Task: estimate the r2SCAN+rVV10 result for CdH2SCl2 (space group Cmc21).
Answer: hole effective mass along a 1.7 m_e, hole effective mass along [001] 3.2 m_e and hole effective mass along b 9.7 m_e

Task: estimate the r2SCAN+rVV10 result for C$_{12}$H$_{14}$Br$_2$CuN$_2$ (space group P2$_1$/c, monoclinic).
Answer: hole effective mass along a 4.9 m_e